According to r²SCAN+rVV10 and r²SCAN, Cs2LiVS4 (Fddd) has an electron–LO-phonon coupling constant α_e of 4.14, a polaronic binding energy of a conduction electron of 85 meV, a polaron mass for electrons of 4.3 mₑ, a hole–LO-phonon Fröhlich coupling α_h of 5.24, an E_bind of the hole polaron of 109 meV and a ⟨ħω_LO⟩ of 20 meV.

At the r²SCAN+rVV10 and r²SCAN level, Ba₂CuO₂I (No. 11) shows an electron–LO-phonon coupling constant α_e of 3.64, a polaronic binding energy of a conduction electron of 105 meV, a polaron mass for electrons of 2.7 mₑ and a ⟨ħω_LO⟩ of 27 meV.